Simulation summary

With PET-OMat-S (machine-learned potential), we obtain for alpha-elemental tin (+0.8% biaxial strain in the (110) plane) a total energy per atom referenced to zero strain of 0.932 meV atom⁻¹ and a mean in-plane stress (negative in compression) of 0.488 GPa. Calculations on SiGe (space group P-6m2) (+3.6% biaxial strain in the (0001) plane, other dimensions held) with DFT (r2SCAN) yield a total energy per atom referenced to zero strain of 34.66 meV atom⁻¹ and a mean in-plane stress (negative in compression) of 6.801 GPa. With DFT-PBEsol, we obtain for alpha-lithium metaaluminate (-1.5% uniaxial strain along [0001]) a total energy per atom referenced to zero strain of 1.482 meV atom⁻¹ and a uniaxial stress (tension positive) of -3.841 GPa. With BLYP, we obtain for Hf2Ge (space group I4/mcm) (-1.2% biaxial strain in the (001) plane) a total energy per atom referenced to zero strain of 4.829 meV atom⁻¹ and a mean in-plane stress (negative in compression) of -3.182 GPa.